In2NSb [P-4m2] by DFT (LDA) -> theoretical density 6.611 g/cc, mean nearest-neighbor separation 2.411 Å, a-axis lattice constant 4.014 Å, length of lattice vector c 11.39 Å, N-site bond length averaged over the 4 nearest neighbours 2.229 Å
Tl2SnPbI6 [P4/m] by DFT-PBE -> theoretical density 5.329 g/cc, mean nearest-neighbor separation 3.284 Å, a-axis lattice constant 8.586 Å, length of lattice vector c 6.324 Å, Tl-site bond length averaged over the 8 nearest neighbours 4.025 Å
Cr3PO7 [R3m] by DFT-PBE -> theoretical density 3.863 g/cc, mean nearest-neighbor separation 1.733 Å, a-axis lattice constant 8.072 Å, length of lattice vector c 6.831 Å, Cr-site bond length averaged over the 4 nearest neighbours 1.917 Å
ScB$_5$N$_6$ [No. 156] by DFT-PBE -> theoretical density 3.576 g/cc, mean nearest-neighbor separation 1.611 Å, a-axis lattice constant 2.668 Å, length of lattice vector c 13.79 Å, Sc-site bond length averaged over the 4 nearest neighbours 1.988 Å
RbPbI$_3$ [No. 63] by DFT-PBEsol -> theoretical density 5.264 g/cc, mean nearest-neighbor separation 3.282 Å, a-axis lattice constant 4.650 Å, b 15.24 Å, length of lattice vector c 11.99 Å, Rb-site bond length averaged over the 8 nearest neighbours 3.759 Å
Hg3S2Se [Cm] by DFT (r2SCAN) -> theoretical density 7.542 g/cc, mean nearest-neighbor separation 2.589 Å, a-axis lattice constant 15.74 Å, b 4.259 Å, length of lattice vector c 10.15 Å, conventional unit cell angle β 105.4 °
Y$_3$Sc$_4$GaN$_8$ [No. 6] by DFT-PBE -> theoretical density 5.151 g/cc, mean nearest-neighbor separation 2.231 Å, a-axis lattice constant 5.790 Å, b 3.275 Å, length of lattice vector c 10.81 Å, conventional unit cell angle β 98.96 °
BaIn$_2$SbP [No. 186] by DFT-PBE -> theoretical density 5.220 g/cc, mean nearest-neighbor separation 2.907 Å, a-axis lattice constant 4.475 Å, length of lattice vector c 19.07 Å, Ba-site bond length averaged over the 6 nearest neighbours 3.397 Å
AuCo4Al5 [Cm] by DFT-PBEsol -> theoretical density 7.112 g/cc, mean nearest-neighbor separation 2.407 Å, a-axis lattice constant 11.85 Å, b 3.983 Å, length of lattice vector c 6.688 Å, conventional unit cell angle β 122.9 °
CrGaS$_2$I$_2$ [No. 25] by rev-vdW-DF2 -> theoretical density 4.638 g/cc, mean nearest-neighbor separation 2.526 Å, a-axis lattice constant 3.727 Å, b 4.766 Å, length of lattice vector c 8.863 Å, I-site bond length averaged over the 2 nearest neighbours 2.733 Å
ordered Zr$_{0.5}$Ti$_{0.5}$S$_2$ [No. 125], Pban starting model by DFT-PBE -> theoretical density 3.732 g/cc, mean nearest-neighbor separation 2.397 Å, a-axis lattice constant 6.297 Å, length of lattice vector c 6.000 Å, minimum Ti–neighbor distance d$_{min}$ 2.339 Å
SrNbO$_3$ [No. 74] by DFT-PBEsol -> theoretical density 5.881 g/cc, mean nearest-neighbor separation 2.134 Å, a-axis lattice constant 5.667 Å, b 7.998 Å, length of lattice vector c 5.694 Å, minimum Nb–neighbor distance d$_{min}$ 2.016 Å
NbTi$_2$VO$_8$ [No. 8] by DFT (r2SCAN) -> theoretical density 4.115 g/cc, mean nearest-neighbor separation 1.873 Å, a-axis lattice constant 12.46 Å, b 3.792 Å, length of lattice vector c 6.579 Å, conventional unit cell angle β 107.4 °
GaSc2BN4 [P3m1] by DFT-PBEsol -> theoretical density 4.106 g/cc, mean nearest-neighbor separation 1.853 Å, a-axis lattice constant 3.188 Å, length of lattice vector c 10.41 Å, Sc-site bond length averaged over the 4 nearest neighbours 2.039 Å
GaBP$_2$ [No. 115] by DFT-PBE -> theoretical density 3.713 g/cc, mean nearest-neighbor separation 2.123 Å, a-axis lattice constant 3.505 Å, length of lattice vector c 5.186 Å, Ga-site bond length averaged over the 4 nearest neighbours 2.314 Å
IrCu$_2$Al [No. 123] by DFT-PBE -> theoretical density 10.95 g/cc, mean nearest-neighbor separation 2.564 Å, a-axis lattice constant 3.089 Å, length of lattice vector c 5.505 Å, Ir-site bond length averaged over the 14 nearest neighbours 2.773 Å
FeSe [No. 194] by DFT-PBEsol -> theoretical density 7.637 g/cc, mean nearest-neighbor separation 2.458 Å, a-axis lattice constant 3.721 Å, length of lattice vector c 4.889 Å, Fe-site bond length averaged over the 8 nearest neighbours 2.465 Å; vs experiment: density 6.7 g/cm³ (hexagonal, 298 K), a = 3.632, c = 5.91 Å (B8_1)
ordered Sn$_{0.5}$Ge$_{0.5}$Te [No. 227] by DFT-PBEsol -> theoretical density 6.533 g/cc, mean nearest-neighbor separation 3.014 Å, a-axis lattice constant 12.20 Å
Li$_2$NbAsO$_6$ [No. 148] by DFT-PBE -> theoretical density 4.671 g/cc, mean nearest-neighbor separation 1.899 Å, a-axis lattice constant 5.098 Å, length of lattice vector c 13.16 Å, As-site bond length averaged over the 6 nearest neighbours 1.858 Å
2H-WSe$_2$ by PBE+D3(BJ) -> theoretical density 9.519 g/cc, mean nearest-neighbor separation 2.536 Å, a-axis lattice constant 3.281 Å, length of lattice vector c 12.79 Å, Se-site bond length averaged over the 3 nearest neighbours 2.536 Å; vs experiment: density 9.2 g/cm³, a = 3.28 Å
Pt$_2$Co$_3$Si$_{10}$ [No. 166] by DFT-PBEsol -> theoretical density 6.803 g/cc, mean nearest-neighbor separation 2.313 Å, a-axis lattice constant 3.848 Å, length of lattice vector c 48.42 Å, Pt-site bond length averaged over the 8 nearest neighbours 2.473 Å
ordered SrZr$_{0.5}$Ti$_{0.5}$O$_3$ [No. 87] by DFT-PBEsol -> theoretical density 5.356 g/cc, mean nearest-neighbor separation 2.097 Å, a-axis lattice constant 5.612 Å, length of lattice vector c 8.079 Å, minimum Ti–neighbor distance d$_{min}$ 1.959 Å
Cu$_2$CdSnO$_4$ [No. 149] by DFT-PBEsol -> theoretical density 6.339 g/cc, mean nearest-neighbor separation 1.907 Å, a-axis lattice constant 5.750 Å, length of lattice vector c 11.59 Å
β-Sn$_3$N$_4$ [No. 176] by DFT (LDA) -> theoretical density 6.027 g/cc, mean nearest-neighbor separation 2.016 Å, a-axis lattice constant 8.766 Å, length of lattice vector c 3.413 Å, Sn-site bond length averaged over the 4 nearest neighbours 2.027 Å; vs experiment: Sn3N4 (γ, spinel, Fd-3m): density 7.42 g/cm³